First-principles data

r2SCAN gives an isolated Sn solute atom in tetragonal Mn2FeGe5 (space group No. 118) a ΔH_sol(Sn on Ge site) of 0.39 eV, an E_sol(Sn_Ge) at the solubility limit of 0.39 eV and a change in supercell volume on replacing one germanium atom with tin of 8.0 Å³.